At the HSE06 at r2SCAN's lattice level, an Al self-interstitial in wurtzite AlN (P6_3mc) (defect charge 0, Cs point symmetry) shows a bond length Al-N (the shortest at the defect, 72-site cell, one k-point) of 1.852 Å.